crystal; space group; method; volume-specific absorption cross-section σ_abs/V of a small sphere in H₂O (400–700 nm) [μm²/μm³]; volume-specific absorption cross-section σ_abs/V of a small sphere in H₂O (700–1350 nm) [μm²/μm³]
CuAuSb3; P-6c2; r²SCAN; 13; 1.9
ordered Li2PtCd0.5Zn0.5; P-4m2; r²SCAN; 24; 3.5
Ba4Pd3Au; Pmm2; r²SCAN; 20; 7.6
V4AlSnC2; P-6m2; r²SCAN; 13; 6.1
Y4IrGe8; Pmm2; r²SCAN; 16; 6.8
Hf11Ga10; I4/mmm; r²SCAN; 15; 4.2
Fe5Al3; Im-3m; r²SCAN; 19; 6.8
YRh5; P6/mmm; r²SCAN; 12; 3.1
Nb3RhIr2; P4/mmm; r²SCAN; 8.6; 5.9
YCuZnAl; F-43m; r²SCAN; 13; 7.5
YPd4AuAl2; I4/mmm; r²SCAN; 15; 5.9
MgZrBi; P4/nmm; r²SCAN; 7.6; 2.0